Calculated properties

crystal & symmetry & method & bulk modulus [GPa] \\
\hline
PtAu$_{2}$Cu$_{9}$ & #164 & EAM (force field) & 100 \\
TaRuAs & F-43m & r2SCAN meta-GGA & 207 \\
Ti$_{3}$Mo$_{2}$ & #166 & DFT (PBEsol) & 164 \\
BeZnPb$_{2}$As$_{4}$ & #121 & DFT (PBEsol) & 58 \\
Nb$_{2}$Cr$_{3}$Co & #166 & HSE06 hybrid DFT & 254 \\
Cd$_{5}$ZnS$_{4}$Te$_{2}$ & #8 & Stillinger-Weber (force field) & 59 \\
Ga$_{3}$BP$_{3}$Sb & #156 & HSE06 hybrid DFT & 82 \\
TaFeNiAl & F-43m & PET-OMat-S (machine-learned potential) & 186 \\
SbInTe$_{2}$ & #166 & DFT (PBEsol) & 41 \\
HfTiB4 & Pmmm & DFT (PBEsol) & 261 \\
CrAg$_{5}$ & #65 & PET-OMat-S (machine-learned potential) & 79 \\
Mg2PtAl & P63/mmc & DFT (PBEsol) & 96 \\